DFT results

crystal  symmetry  case  method  remark  harmonic wavenumber [cm-1]
H-terminated Si(110) (apart from the reaction site)  -  band of the wag of SiH2 bonded to Cl and Si (one mode per cell) at the reacting site after the step SiH2Cl2(g) → SiH2Cl* + Cl* (at two bonded surface atoms (bare Si and bare Si)), simulation cell of 1.3 nm²  DFT-PBEsol  the product may have lower forms  756
α-quartz SiO2  P3221  B on Si's site next to S on O's site, charge -1, C1 symmetry, local vibrational mode: the 2nd highest of 2, in a phonon gap  RPBE at r²SCAN's lattice  its lab check passed, but had no case like this; may lie within the host's longitudinal optical band  883